Co2ZnGe2 (space group P-3m1)
functional: DFT-HSE06
formation energy: 0.12 eV/atom

KRbO2 (space group Imm2)
functional: DFT-PBEsol
formation energy: -1.10 eV/atom